First-principles data

Task: estimate the harmonic transition-state theory on RPBE//rev-vdW-DF2 result for the dissociation of SiF3CH3* into SiF2CH3* and F* on the Si-terminated (112) surface of tetragonal MoSi2 precovered with 14.5 F atoms/nm² (cell cross-section 1.24 nm^2) (remark: the surface itself rearranges; the layer rearranges into a lower form than its reference; an adsorbed state may be short-lived; the layer has a lower arrangement that the search missed; counts from the reactant's rearranged layer; the top may be too high, as its layer is in a higher form than the reactant's; may include a further rebuilding of the surface; the reactant is unbound in this method, so this means little).
Answer: log10 k_fwd (s⁻¹) at 200 °C -20.8, log10 k_fwd (s⁻¹) at 300 °C -15.1 and log10 k_fwd (s⁻¹) at 400 °C -11.1

Task: estimate the a mean-field microkinetic model on rev-vdW-DF2 (worse than guessing on published processes) result for thermal ALD of RhSi on Si-terminated MnP-type RhSi(011) (axes b < a < c) from Rh(C2H4)2Cp, then SiHCl3, then H2 (doses: 10 Pa for 2 s then 100 Pa for 10 s then 100 Pa for 10 s, with 5 s purges) (remark: this model missed its lab check; the model has no sink for the precursor's carbon, so any that stays limits growth; some by-products' volatility is assumed; self-limited growth, off the film's composition; the amount may depend on the film's assumed reach).
Answer: net per-cycle Rh growth at 400 °C 2.8 atoms/nm² and net per-cycle Si growth at 400 °C 1.5 atoms/nm²

Q: What does ωB97M-V//ωB97X-D3(BJ) give for gaseous SiHBr (name: bromosilylene)?
A: The Si 3p component of the MO hosting the attached electron after geometry relaxation of the anion is 91 %, the Br 4p component of the MO hosting the attached electron after geometry relaxation of the anion is 7 % and the root-mean-square radius of the excess electron's orbital at the optimized anion geometry is 2.0 Å.

Q: What does PBEsol give for AlN (wurtzite), B content 12.5% and La content 12.5% of cation sites (cell and ions relaxed to zero stress, one Al36B6La6N48 SQS cell, single ferroelectric domain) (remark: the same calculation in r2SCAN+rVV10 missed its lab check)?
A: The effective thin-film piezoelectric constant d33,f, clamped in plane, along c is 6.45 pm/V.

Task: estimate the HSE06 result for interstitial O next to interstitial O in InGaZnO4 (P2/m) (cation-ordered structure, lowest-energy configuration for each charge state) (remark: the pair may not be bound; not checked against measurements).
Answer: formation energy relative to the unstrained crystal at -1.5% hydrostatic volume strain, defect charge 0 311 meV, formation energy relative to the unstrained crystal at +1.5% hydrostatic volume strain, defect charge 0 -305 meV, ΔE_form (-2% biaxial strain, (001) plane, q = 0) 602 meV, ΔE_form (+2% biaxial strain, (001) plane, q = 0) -543 meV, change in defect formation energy at -1% strain under uniaxial stress along [100], charge state 0 58 meV and change in defect formation energy at +1% strain under uniaxial stress along [100], charge state 0 -59 meV

Task: estimate the r2SCAN-D4//ωB97X-D3(BJ) result for the gas-phase dissociative electron attachment e⁻ + SeCl(OiPr) → Se(OiPr) + Cl⁻ (remark: not checked against measurements).
Answer: thermochemical reaction threshold ΔE(0 K) -0.89 eV

Task: estimate the r2SCAN result for Mg-doped Rh Σ5 (210)[001] symmetric tilt grain boundary (fcc) (most stable site, solute coverage of 1 atom per 0.81 nm²).
Answer: solute-to-nearest-Rh distance for the Mg solute 2.81 Å, Bader charge on the Mg solute atom 1.61 e and Mg solute Voronoi volume 16.7 Å3

Task: estimate the ωB97M-V//ωB97X-D3(BJ) result for the reaction MnBr(CO)3⁺(g) → MnBr(CO)2(g) + CO⁺(g) (remark: not checked against measurements; far from the other functionals).
Answer: D(0 K) 8.02 eV

Q: What does B2GP-PLYP-D3(BJ)//ωB97X-D3(BJ) give for gaseous ZnMe(NEtMe) (name: (ethylmethylamido)(methyl)zinc) (remark: not checked against measurements)?
A: The VIE is 7.47 eV and the adiabatic ionisation energy is 7.26 eV.

Task: estimate the transition-state theory on r2SCAN+rVV10 result for the reaction Zr(NMe2)4 → Zr(NMe2)3* + NMe2* (with further changes of bonds; Zr(NMe2)4 = tetrakis(dimethylamido)zirconium) on Cu2O(100) with 5.6 bridging OH per nm² (a model of copper's native oxide) (1.43 nm² cell, gas at 10 Pa) (remark: this method missed its lab check on sticking probabilities; crowded by its periodic images; includes a rearrangement of the surface; the saddle may be that of another motion; with estimated vibrations).
Answer: log10 A (s⁻¹), reaction from the adsorbed state, 250 °C 13.1 and lg(k/s⁻¹) for the reaction starting from the adsorbed state, 250 °C 7.3

Q: What does CCSD(T)//ωB97X-D3(BJ) give for the gas-phase dissociative electron attachment e⁻ + Rh(O2CH) → Rh⁻ + O2CH (remark: not checked against measurements; an atom's spin-orbit lowering may be too small)?
A: The thermochemical reaction threshold ΔE(0 K) is 2.69 eV.

Task: estimate the r2SCAN+rVV10 result for the reaction SiH3CH3(g) → SiH2CH3* + H* (dissociative adsorption) at the two atoms of one dimer (bare Si and bare Si) on 2×1-reconstructed clean Si(001) surface at +3.0% biaxial in-plane strain (periodic surface cell, 2.51 nm²) (remark: this method missed its lab check on barriers).
Answer: forward reaction barrier from the adsorbed state 0.24 eV, transition state energy with respect to the isolated reactants -0.38 eV, reverse activation energy 2.02 eV and overall barrier height, largest energy difference between any state and a later, higher one 0.24 eV

Task: estimate the HSE06 on r2SCAN geometries result for an O atom (bonded to 1 In and 2 Ga; 3.10 Å from the defect) at an O vacancy (charge 0; the missing O was bonded to 1 In, 1 Ga and 1 Zn; nearest metals Ga at 1.4 Å, Zn at 1.6 Å, In at 2.4 Å, Ga at 3.1 Å and In at 3.4 Å) in amorphous In-Ga-Zn oxide (In:Ga:Zn = 1:3:2) (remark: such values missed their lab check; a learned potential made the glass).
Answer: nuclear quadrupole coupling constant C_Q of ¹⁷O 5.38 MHz

Task: estimate the r2SCAN result for an O atom (bonded to 3 In; 2.52 Å from the defect) at interstitial H (charge -1; as H on metal; nearest metals In at 1.8 Å, In at 2.1 Å, In at 3.1 Å, In at 3.5 Å and In at 3.7 Å) in a-InGaO (In:Ga = 3:1) (remark: not checked against measurements; a learned potential made the glass; usually not the lowest form at this charge; without the cell's charged background, about 0.2 eV higher per unit of positive charge; with the core hole its sign may differ).
Answer: initial-state O 1s core-level binding energy shift relative to the O average in the defect-free film -0.30 eV and O 1s binding energy shift in the initial-state approximation, relative to the same atom without the defect -0.25 eV

Task: estimate the one-shot HSE06 on r2SCAN+rVV10 orbitals and geometries result for a Pca2_1 HfO2 (101) slab in vacuum (6 cation layers) (polarization along c, 1 F⁻ adsorbed on the positive surface and 1 O replaced by F on the negative surface per 36 Å² cell) (remark: this method missed its lab check; the k-mesh can miss a band edge).
Answer: ionization energy from the bulk VBM at the positive polar surface 8.08 eV and IE from the bulk valence band edge (P⁻ face) 8.49 eV

Q: What does optB88-vdW//r2SCAN+rVV10 give for the reaction O-H* + SiH2I2 → O-SiH2I* + HI on methylated amorphous SiO2 (a model of SiOCH), with 2.8 Si-CH3 and 1.4 OH per nm² (1.45 nm² cell) (remark: not checked against measurements; one patch of a glass that a learned potential made; the slab may have a lower form)?
A: The reaction energy to the adsorbed products, relative to the separated reactants is -0.87 eV, the net reaction energy with reactants and products at infinite separation is -0.65 eV and the desorption energy of the gaseous by-product is 0.23 eV.

Q: What does PBEsol on r2SCAN geometries give for Sn diffusion via vacancies in RuAl (Pm-3m) (Ru sublattice, paired with V_Ru, rich limits at the elemental references or the onset of spontaneous vacancy formation, other compounds not considered) (remark: the same calculation in r2SCAN missed its lab check; may not be converged with the cell's size; an upper bound; diffusion in real samples may be far faster)?
A: The Q with thermal equilibrium vacancies (Ru-rich limit) is 4.07 eV and the Q with thermal equilibrium vacancies (Al-rich limit) is 2.82 eV.

Task: estimate the r2SCAN+rVV10 result for a free-standing (100) film of 2 cation layers cut from body-centred tetragonal (P42/mnm) AlN (indexed on a 5.3 × 5.3 × 3.1 Å cell, bare) (remark: not checked against measurements; the film left that phase as it relaxed, and what it became depends on the search).
Answer: average bond length of 3-fold coordinated surface N 1.78 Å and average Bader charge on surface N atoms bonded to 3 cations -2.41 e

Task: estimate the B2GP-PLYP-D3(BJ)//ωB97X-D3(BJ) result for the gas-phase dissociative ionization e⁻ + SnH2(tBu) → SnH(tBu)⁺ + H + 2 e⁻ (remark: not checked against measurements).
Answer: thermochemical reaction threshold ΔE(0 K) 9.32 eV

Q: What does transition-state theory on optB88-vdW//r2SCAN+rVV10 give for the reaction [C6H6N]* + Ru(EtCp)2 → EtCp* + [C6H6N]Ru(EtCp) (Ru(EtCp)2 = bis(ethylcyclopentadienyl)ruthenium) at a full inhibitor layer of aniline (bound by aniline → C6H6N* + ½ H2; 4.5 per nm²) on clean (100) surface of TiN (at a gas pressure of 10 Pa, in a 1.78 nm² simulation cell) (remark: not checked against measurements; from a constrained structure, not a true saddle; with estimated vibrations)?
A: The lg(k/s⁻¹) for the reaction starting from the adsorbed state, 250 °C is -52.3.

Q: What does ωB97M-V/C-PCM//B3LYP-D4 give for the aqueous oxidation of the Si-Si bond of Si(GeH3)(SiH3)(OH)-SiH3 (a cluster model of SiGe) by peracetic acid (reactants plus 3 explicit H2O, etchant conc. 1 M, multistep oxidative route) (remark: this method missed its lab check; the change with temperature is unreliable)?
A: The base-10 logarithm of the per-bond Eyring rate in s⁻¹ at 80 °C and an etchant concentration of 1 mol L⁻¹ is -3.4.

Q: What does binary-encounter-Bethe (BEB) theory on Hartree-Fock orbitals with an ωB97M-V threshold give for gaseous Al(NEt2)3 (name: tris(diethylamido)aluminium) (remark: not checked against measurements)?
A: The maximum total ionisation cross section by electron impact is 41.2 Å² and the electron energy at which the ionization cross section peaks is 76 eV.

Q: What does HSE06 give for As in an interstitial position in wurtzite GaN (P63mc) (at the global minimum of its migration energy profile) (remark: a rival form or path lies close; not checked against measurements)?
A: The algebraically smallest eigenvalue of Pij, the elastic dipole tensor, in the +3 charge state with EF at the valence-band edge (positive if the crystal expands) is 23.0 eV, the P2 (principal elastic dipole components ordered P1 ≤ P2 ≤ P3, positive = expansive), q = +3, EF = E_VBM is 27.8 eV and the largest principal value of the elastic dipole tensor in charge state +3 with the Fermi level at the VBM (positive for lattice expansion) is 33.0 eV.

Q: What does ωB97M-V//ωB97X-D3(BJ) give for gaseous BBrI (name: bromoiodoboron)?
A: The energy of the relaxed cation relative to the cation at the neutral geometry is -1.23 eV and the ΔE_relax (anion, neutral geometry → anion geometry) is -0.81 eV.